| compound | space group | case | theory | remark | result |
|---|---|---|---|---|---|
| HfN | Fm-3m | suspended (100)-oriented film, 0.9 nm in thickness,, 4 atomic layers, 300 K, current along [001] | DFT-r2SCAN | not checked against measurements | width-normalised Sharvin conductance G_Sh/W 11.6 G₀/nm; ballistic conductance per unit cross-sectional area 0.998 ×10¹⁵ S/m²; specific ballistic conductance (G/A) divided by its bulk value 0.932; CRTA conductivity divided by the bulk value at identical τ 0.727 |
| gas-phase dissociative ionization e⁻ + Co(vtms)(CO)2(NO) → Co(CO)2(NO) + SiMe3(vinyl)⁺ + 2 e⁻ | - | vtms: vinyltrimethylsilane | PBE0-D3(BJ)//ωB97X-D3(BJ) | not checked against measurements | 0 K thermochemical threshold energy 10.05 eV |